| crystal | case | method | remark | reaction energy (from the separated reactants to the adsorbed products) [eV] |
|---|---|---|---|---|
| bare Ru(0001) surface | reaction Ru(tmm)(CO)3 → Ru(tmm)(CO)2* + CO* (Ru(tmm)(CO)3 = tricarbonyl(trimethylenemethane)ruthenium) at a full inhibitor layer of pentanenitrile (bound by BuCN → C5H8N* + ½ H2; 2.5 per nm²), less one molecule per cell,, 1.57 nm² periodic slab model | r2SCAN+rVV10 | not checked against measurements; the inhibitors move aside, over an unknown barrier | -3.37 |